chromium iron sulfide (Cr₃FeS₄) (I4̄2m), in the Cu₃FeS₄ lattice by BLYP (remark: doubtful) => DOS near EF (about ±0.2 eV) 1.019 states/eV per atom, degree of spin polarisation around EF 16.17 %, largest local magnetic moment (spin contribution) 2.713 μB
NbCo₃ intermetallic (I4/mmm) by PBEsol+SOC => DOS near EF (about ±0.2 eV) 1.128 states/eV per atom, largest local magnetic moment (spin contribution) 0.862 μB, maximum absolute local orbital moment 0.042 μB
Sc₂ZrCo₃ intermetallic (P4/mmm) by PBEsol+SOC (remark: doubtful) => DOS near EF (about ±0.2 eV) 0.682 states/eV per atom
Pt₈Cu intermetallic (I4/mmm) by MS-B86bl => DOS near EF (about ±0.2 eV) 1.227 states/eV per atom
PdCu6Ge (P-6m2) by r²SCAN => DOS near EF (about ±0.2 eV) 0.290 states/eV per atom
tantalum hafnium carbide (Ta₂HfC) (P6₃/mmc), under an applied pressure of 15 GPa by r²SCAN+SOC => DOS near EF (about ±0.2 eV) 0.797 states/eV per atom
Co₅Pd₃ intermetallic (R3m), NM calculation by LDA => DOS near EF (about ±0.2 eV) 2.579 states/eV per atom
PtPdSi2 (P21/m), -3% biaxial strain in the (100) plane by optB88-vdW => DOS near EF (about ±0.2 eV) 0.253 states/eV per atom, strain energy 21.48 meV per atom, ⟨σ∥⟩ (tension positive) -7.385 GPa
cobalt aluminum silicide (Co₂AlSi₂) (P3̄m1), (0001) plane strained biaxially by -1% by HSE06 => DOS near EF (about ±0.2 eV) 0.201 states/eV per atom
RuCuAl₃ intermetallic (I4mm), +2.25% [110]/[001] shear strain by r²SCAN => DOS near EF (about ±0.2 eV) 0.229 states/eV per atom, strain energy 2.442 meV per atom, stress in shear 2.566 GPa
PtIrNi intermetallic (P3m1), in the PtCoNi lattice by PBEsol => DOS near EF (about ±0.2 eV) 1.560 states/eV per atom
Mn6RuPd (Pm-3) by OFR2 (remark: not the ground state; doubtful) => DOS near EF (about ±0.2 eV) 1.142 states/eV per atom, degree of spin polarisation around EF -11.72 %, largest local magnetic moment (spin contribution) 3.498 μB
InHf3Bi5 (P6/mmm) by rMS-RPBEl (remark: doubtful) => DOS near EF (about ±0.2 eV) 0.668 states/eV per atom
D022 TaPd₃ (I4/mmm), +0.8% strain applied along the [100] axis by WC => DOS near EF (about ±0.2 eV) 0.371 states/eV per atom, average vF 5.217 10⁵ m/s
Hf₂Mn₃Fe intermetallic (R3̄m) by PBEsol (remark: doubtful: the average over energy may be far from the value at the Fermi level itself, and can even change the other way) => DOS near EF (about ±0.2 eV) 0.934 states/eV per atom
La₄RhAg₂In intermetallic (R3̄m), (0001) plane strained biaxially by +3% by r²SCAN => DOS near EF (about ±0.2 eV) 0.772 states/eV per atom, strain energy 13.30 meV per atom, ⟨σ∥⟩ (tension positive) 2.517 GPa